Calculated properties

PET-OMAD-S (machine-learned potential) predicts that W3Ta2MoB2P2 (Pm) (remark: doubtful: it relaxed to a cell whose proportions differ from the given one's by over 8%) has an atomic volume of 13.0 Å³/atom.